Crystal  System  Theory  Remark  Result
a free-standing (011) film of 8 cation layers cut from polar orthorhombic (Pca21) ZrO2  polar axis c, 1×2 cell, with 1 × (F⁻ added on the positive face and O replaced by F on the negative face) per 76 Å² cell  PBEsol on r2SCAN+rVV10 geometries  not checked against measurements; includes the effect of the field from its faces' net charge; the bare film is only metastable; it may have no barrier to the lower form; only metastable  energy change relative to the clean slab per surface charge pair added, with HF uptake and H2O release (negative if favourable) -4.214 eV
unsupported 4-cation-layer (010) slab cleaved from ferroelectric o-HfO2 (Pca21)  polar along c, each face carrying 2 × 2 F in place of 2 O per 26 Å²  one-shot HSE06 on r2SCAN+rVV10 orbitals and geometries  not checked against measurements; the bare film is only metastable; it may have no barrier to the lower form; only metastable  E_sub per substitution of 2 F for one O on the pristine slab, using HF and producing H2O (negative when energetically favoured) -2.335 eV; Δ(E_vac − E_VBM) relative to the bare film (bulk VBM, mean of the two faces) 1.03 eV
unsupported 8-cation-layer (101) slab cleaved from ferroelectric o-Hf0.5Zr0.5O2 (Pca21)  polar axis: c, ordering: alternate Hf and Zr planes, adsorbate loading per face: 3 HCl per 37 Å²  one-shot HSE06 on r2SCAN+rVV10 orbitals and geometries  not checked against measurements; includes the effect of the field from its faces' net charge; the bare film is only metastable; it may have no barrier to the lower form; only metastable  total-energy change on adsorption per HCl added to the pristine slab (negative if stabilizing) -1.272 eV